[HSE06] Cd3SiO5 (#129): computed minimum vertical gap between the valence and conduction bands = 2.52 eV